r2SCAN gives Ba2LaSbO6 in C2/m a heat of formation of -2.86 eV per atom.